{"formula": "interstitial O2 in amorphous In-Zn-O (In:Zn = 2:1)", "case": "void-adjacent site average", "xc": "HSE06 (relaxed in HSE06)", "remark": "a learned potential made the glass; not checked against measurements, and a related check on crystals missed", "(0/-1) charge transition level below the CBM [eV]": 0.60}
{"formula": "interstitial H in amorphous In2O3 (in cells of 150 atoms)", "case": "mean value over samples", "xc": "HSE06", "remark": "a learned potential made the glass; not checked against measurements; the RPA puts such levels lower in energy", "depth of the (+1/-1) level below the conduction band edge with each charge state at its most stable site and only the hydride counted at -1 [eV]": -1.52}
{"formula": "O at an interstitial site in amorphous In-Zn oxide (In:Zn = 1:5 at. ratio)", "case": "site that relaxes to a peroxide ion in charge state 0, with one O bonded to two In at 2.16 and 2.21 Å and the second O to two Zn at 1.97 and 2.00 Å", "xc": "HSE06", "remark": "a learned potential made the glass; not checked against measurements, and a related check on crystals missed; a single hole may be bound too weakly; one site in one model; includes a lasting rearrangement of the glass; a lower form of another sort isn't counted", "(0/-1) charge transition level below the CBM [eV]": 0.62, "acceptor ionization energy (0/-1) [eV]": 1.36}
{"formula": "hydrogen interstitial (H_i) in a-In-Hf-Zn-O with In:Hf:Zn = 3:1:2", "case": "mean value over samples", "xc": "HSE06", "remark": "a learned potential made the glass; not checked against measurements; the RPA puts such levels lower in energy; some of its traps are shallow in r2SCAN, and may ionise in a larger cell", "depth of the thermodynamic transition level ε(+1/-1) below the CBM, using the most stable site for each charge [eV]": -0.31}
{"formula": "H at an interstitial site in amorphous In-Sn oxide (In:Sn = 5:1 at. ratio)", "case": "independent structural model 4 with 155 atoms", "xc": "DD-PBE0", "remark": "a learned potential made the glass; not checked against measurements", "depth of the (+1/-1) level below the conduction band edge with each charge state at its most stable site and only the hydride counted at -1 [eV]": -1.06, "depth of the thermodynamic transition level ε(+1/-1) below the CBM, using the most stable site for each charge [eV]": -0.63}
{"formula": "substitutional F on the O site in amorphous Ga-Zn-O (Ga:Zn = 2:1)", "case": "O site originally coordinated by two Ga at 1.80 and 1.84 Å and one Zn at 2.13 Å", "xc": "HISS", "remark": "a learned potential made the glass; not checked against measurements; one site in one model; one of its charges may have a lower form; the ion has left its site, so it's more like an interstitial near a neutral vacancy", "(+1/-1) charge transition level below the CBM [eV]": 0.18}
{"formula": "hydrogen interstitial (H_i) in a-In-Sn-Zn-O with In:Sn:Zn = 4:1:1", "case": "independent structural model 6 with 150 atoms", "xc": "HSE06", "remark": "a learned potential made the glass; not checked against measurements; the RPA puts such levels lower in energy", "depth of the (+1/-1) level below the conduction band edge with each charge state at its most stable site and only the hydride counted at -1 [eV]": -1.52, "depth of the thermodynamic transition level ε(+1/-1) below the CBM, using the most stable site for each charge [eV]": -1.01}
{"formula": "orthorhombic GeSe", "case": "Ge-site Ru", "xc": "HSE06", "remark": "less sure for a partly filled d or f shell; a charge may not be stable", "(-1/-2) charge transition level below the CBM [eV]": 0.22}
{"formula": "an O vacancy holding one H in amorphous In-Nb oxide (In:Nb = 5:1)", "case": "mean over sites", "xc": "DD-PBE0", "remark": "a learned potential made the glass; not checked against measurements; single trapped electrons weren't searched, and may be lower in hybrids; some of its traps are shallow in r2SCAN, and may ionise in a larger cell", "(+1/-1) charge transition level below the CBM [eV]": -0.42, "energy of the conduction band minimum relative to the (+1/-1) transition level, after any downhill hop at each charge [eV]": -0.65}
{"formula": "oxygen interstitial (O_i) in a-In-Ga-Zn-O with In:Ga:Zn = 3:2:1", "case": "where the defect of charge 0 is a peroxide species, first O coordinated to Ga at 1.88 Å and In at 2.26 Å, second to In at 2.10 and 2.24 Å", "xc": "HISS", "remark": "a learned potential made the glass; not checked against measurements, and a related check on crystals missed; one site in one model", "(0/-2) charge transition level below the CBM [eV]": 1.23, "(0/-2) charge transition level above the VBM [eV]": 2.14}
{"formula": "interstitial O in amorphous InGaZnO4", "case": "at a site where it rests at charge 0 as a peroxide ion, with O bonded to Ga at 1.87 Å, Zn at 2.24 Å, and O bonded to Zn at 2.02 Å, Zn at 2.17 Å, In at 2.31 Å", "xc": "HSE06", "remark": "a learned potential made the glass; not checked against measurements, and a related check on crystals missed; the RPA puts such levels lower in energy; one site in one model; includes a lasting rearrangement of the glass", "(0/-2) charge transition level below the CBM [eV]": 1.00}
{"formula": "substitutional N on the O site in amorphous Ga-Zn-O (Ga:Zn = 1:1)", "case": "O site originally coordinated by two Ga at 1.86 and 1.87 Å and one Zn at 1.93 Å", "xc": "HSE06", "remark": "a learned potential made the glass; not checked against measurements, and a related check on crystals missed; a single hole may be bound too weakly; one site in one model", "donor ionization energy (+1/0) [eV]": 2.08, "(0/-1) charge transition level below the CBM [eV]": 1.30, "(+1/0) charge transition level above the VBM [eV]": 1.06, "acceptor ionization energy (0/-1) [eV]": 1.84}